Calculated properties

- Be4P2S (I-4m2), element: P: r2SCAN-L mean σ_iso(³¹P) 759 ppm, spread of ³¹P isotropic shieldings across sites 0 ppm
- BeNaP (P4/nmm), element: P: r2SCAN-L mean σ_iso(³¹P) 673 ppm, spread of ³¹P isotropic shieldings across sites 0 ppm